Simulation summary

| formula | space group | system | method | remark | result |
|---|---|---|---|---|---|
| SnMoS2Se2 | C2/m | - | rVV10 | - | density of states within about 0.2 eV of the Fermi level 0.613 states/eV per atom |
| Ta<sub>3</sub>SBr<sub>7</sub> | Cm, no. 8 | +3% uniaxial strain along [010], other dimensions held | HSE12 | - | calculated smallest direct gap 1.873 eV; median energy of the optical transitions 6.867 eV |
| Al<sub>4</sub>BP<sub>5</sub> | I-4m2, no. 119 | - | DFT-PBEsol | - | hole mass (harmonic mean over directions) 0.350 m_e; shear modulus (Hill average) 51.94 GPa; Young's modulus (Hill average) 132.0 GPa; elastic constant C11 170.0 GPa; elastic constant C12 38.75 GPa |
| C<sub>6</sub>H<sub>10</sub>S<sub>2</sub> | P2<sub>1</sub>/c, no. 14 | -0.75% biaxial strain in the (001) plane | PET-OMAD-S+D3(BJ) (machine-learned potential) | - | volume 9.6 Å³/atom |
| RhTa | P2<sub>1</sub>/m, no. 11 | - | DFT-PBEsol | - | lowest optical phonon at the zone centre (negative if imaginary) 78.06 cm⁻¹ |
| ilmenite-type ZnGeO<sub>3</sub> | - | - | DFT-r2SCAN | - | onset of strong absorption (10 per μm) 4.679 eV; reflectance at 589 nm 11.26 %; refractive index at 589 nm 2.010; extinction coefficient at 589 nm 0.000; refractive index at 193 nm 2.296; extinction coefficient at 193 nm 0.348 |
| Zr<sub>2</sub>Al<sub>2</sub>TeSe | P4mm, no. 99 | - | DFT (LDA) | - | density of states within about 0.2 eV of the Fermi level 0.697 states/eV per atom |
| Bi<sub>2</sub>Ba<sub>4</sub>S | I4/mmm, no. 139 | at 1.5 GPa | DFT-PBEsol | - | hole mass (harmonic mean over directions) 0.421 m_e |
| CoMgK<sub>2</sub>H<sub>6</sub> | P-3m1, no. 164 | - | DFT-r2SCAN | - | volume 13.9 Å³/atom |
| LiNbO3-type TiZnO<sub>3</sub> | R3c, no. 161 | +2.4% uniaxial strain along [0001] | rigid-ion Morse (force field) | - | energy relative to the unstrained cell 5.418 meV/atom; uniaxial stress, positive in tension 7.165 GPa |
| In<sub>2</sub>CuKSe<sub>4</sub> | I-42m, no. 121 | - | DFT-HSE06 | - | calculated band gap 0.78 eV |
| Al<sub>4</sub>CuScGe<sub>2</sub> | R-3m, no. 166 | - | PET-OMat-S (machine-learned potential) | - | shear modulus (Hill average) 45.80 GPa; Young's modulus (Hill average) 115.8 GPa; elastic constant C11 149.8 GPa; elastic constant C12 54.80 GPa; elastic constant C13 48.77 GPa; elastic constant C33 133.9 GPa |
| PuIn2 | Fd-3m | - | PBEsol+SOC | - | magnetic moment 1.83 μB/atom |
| Nb<sub>2</sub>NaKO<sub>6</sub> | Amm2, no. 38 | - | DFT (LDA) | doubtful: it includes the strain energy of another functional's geometry | formation energy -2.85 eV/atom |
| C6H14N2Te10 | P-1 | -2.4% uniaxial strain along [100] | rVV10 | - | hole mass (harmonic mean over directions) 1.088 m_e; energy relative to the unstrained cell 0.093 meV/atom; uniaxial stress, positive in tension 0.036 GPa |
| Hf2IrRhMn2Ga2 | P-4m2 | - | DFT-r2SCAN | - | volume 15.8 Å³/atom |
| A15 V3Au | Pm-3n | -1% uniaxial strain along [001] | PBEsol+DMFT | - | largest lasting moment of a d shell in the paramagnet 0.538 μB; largest instantaneous moment of a d shell 1.992 μB; mass enhancement of the quasiparticles 1.518 |
| Hg<sub>2</sub>CdMgTe<sub>4</sub> | I-4m2, no. 119 | - | DFT-HSE06 | - | calculated band gap 0.00 eV |
| GeSi<sub>5</sub> | C222, no. 21 | -1.5% biaxial strain in the (001) plane | GW (G0W0@HSE06) | - | calculated smallest direct gap 1.149 eV |
| Ni<sub>4</sub>Hf<sub>5</sub>Ge | P4/mmm, no. 123 | - | DFT-HSE06 | - | calculated band gap 0.00 eV |
| Fe2Co5Ni | I4/mmm | -3% uniaxial strain along [001] | DFT-r2SCAN | - | density of states within about 0.2 eV of the Fermi level 0.592 states/eV per atom; spin polarisation near the Fermi level -59.36 %; largest spin moment on one atom 2.942 μB; orbital moment of the most magnetic element 0.053 μB; energy relative to the unstrained cell 3.290 meV/atom; uniaxial stress, positive in tension -2.770 GPa |
| Cu<sub>3</sub>Mg<sub>2</sub>SbO<sub>6</sub> | R-3c, no. 167 | -1.6% biaxial strain in the (10-10) plane | DFT-PBEsol | - | energy relative to the unstrained cell 7.185 meV/atom; mean in-plane stress, positive in tension -5.543 GPa |
| Pd<sub>6</sub>Co<sub>2</sub>FeMn | P2<sub>1</sub>/m, no. 11 | - | DFT-PBEsol | - | mean distance from the Pd site to its 12 nearest neighbours 2.680 Å |
| InSb<sub>2</sub>Se<sub>4</sub> | C2/m, no. 12 | C2/m order with 47% unlike pairs | r²SCAN+D3(BJ) | - | formation energy -0.34 eV/atom |